DFT results

[HISS] ScHfP2 in I41/amd, (110) surface, 5.5 Å film (remark: doubtful: it includes the strain energy of another functional's geometry): surface energy σ = 1.85 J/m²
[PET-OMAD-S (machine-learned potential)] ordered Cd₀.₅Zn₀.₅Se (100) surface in Pmn2₁, #31, d_slab = 8.2 Å: surface energy σ = 0.29 J/m²
[GGA-PBEsol] YMnPdSi₂ (100) surface in I-4m2, #119, d_slab = 6.0 Å: surface energy σ = 1.99 J/m²
[r²SCAN] V₃Ru₂ (110) surface in P4/mmm, #123, d_slab = 6.3 Å: surface energy σ = 2.79 J/m²
[LDA] CuPS in Pnma, (010) surface, 3.5 Å film (remark: doubtful: it includes the strain energy of another functional's geometry): surface energy σ = 0.57 J/m²
[HSE] CoPt₃Cu₂ (110) surface in Pmm2, #25, d_slab = 8.7 Å (remark: doubtful: it includes the strain energy of another functional's geometry): surface energy σ = 1.44 J/m²
[HSE03] Sr₂Ni₃ (10-10) surface in P-3m1, #164, d_slab = 3.5 Å (remark: doubtful: it includes the strain energy of another functional's geometry): surface energy σ = 0.80 J/m²
[r²SCAN] Ni₄Cu₃ (100) surface in I4/mmm, #139, d_slab = 3.7 Å: surface energy σ = 2.16 J/m²
[r²SCAN] PtAg₃Zn₄ (110) surface in P4/mmm, #123, d_slab = 8.2 Å: surface energy σ = 1.15 J/m²
[AM05] RbReO4 in I41/a, (001) surface, 6.5 Å film: surface energy σ = 0.12 J/m²
[GGA-PBEsol] HfS2 in Fd-3m, (001) surface, 5.1 Å film: surface energy σ = 0.60 J/m²
[HSE] V₂WRh (110) surface in P4/mmm, #123, d_slab = 6.4 Å (remark: doubtful: it includes the strain energy of another functional's geometry): surface energy σ = 2.82 J/m²
[EAM (force field)] FePt₄Pd₄ (110) surface in I4/mmm, #139, d_slab = 17.4 Å: surface energy σ = 1.76 J/m²
[HSE] Sc5Co4Cu in P4/mmm, (110) surface, 8.7 Å film (remark: doubtful: it includes the strain energy of another functional's geometry): surface energy σ = 1.90 J/m²
[r²SCAN] Au₄Ag₃Sn₂ (001) surface in C2/m, #12, d_slab = 17.1 Å: surface energy σ = 0.86 J/m²
[PET-MAD-S 1.6 (machine-learned potential)] Ir3Ga2Al in P4/mmm, (110) surface, 8.5 Å film: surface energy σ = 1.73 J/m²